Relaxed structures from a DFT study of the gas-phase protolysis Cu(P(CH3)3)(acac) + HI → Cu(P(CH3)3)I + Hacac; Hacac: acetylacetone (enol), acac: acetylacetonate

They can include metastable forms and fragments. Learned potentials proposed many of the starting structures.

The products' complex (8 C, 1 Cu, 17 H, 1 I, 2 O and 1 P atoms, singlet), relaxed in ωB97X-D3(BJ):
30
pbc="F F F"
Cu -0.103 0.547 1.595
C 2.887 -2.913 0.451
H 2.695 -3.969 0.677
H 3.169 -2.397 1.383
H 3.723 -2.822 -0.258
C 1.67 -2.243 -0.096
O 1.888 -1.025 -0.575
C 0.411 -2.787 -0.062
H 0.267 -3.774 0.376
C -0.732 -1.991 -0.417
C -2.107 -2.519 -0.111
H -2.178 -3.6 -0.3
H -2.865 -1.975 -0.689
H -2.284 -2.353 0.966
O -0.609 -0.839 -0.901
C 0.701 2.227 -1.268
H 0.523 3.125 -1.88
H 1.75 2.207 -0.942
H 0.506 1.334 -1.877
P -0.399 2.203 0.18
C -0.215 3.876 0.873
H 0.808 4.002 1.256
H -0.911 4 1.715
H -0.417 4.648 0.115
C -2.057 2.222 -0.561
H -2.214 1.26 -1.069
H -2.812 2.327 0.232
H -2.166 3.048 -1.28
I 0.089 -1.132 3.317
H 0.981 -0.688 -0.848
